Computed values

Task: estimate the DFT-PBEsol result for the (010) surface of SnGeTe2 (Cm) (8.6 Å film).
Answer: electron affinity 4.06 eV

Q: What does DFT (LDA) give for the (001) surface plane of ordered Zr0.5Ti0.5O2 (P2/c) (10.3 Å slab)?
A: The electron affinity is 4.11 eV.

When HfO2 (phase not stated) is measured, the electron affinity is 2.5 eV.
Task: estimate the DFT (LDA) result for the (001) surface plane of monoclinic HfO2 (P2_1/c) (10.5 Å slab).
Answer: electron affinity 3.46 eV

Q: What does TPSS give for the (010) surface plane of ordered GeS0.5Te0.5 (Cm) (6.0 Å slab)?
A: The electron affinity is 4.14 eV.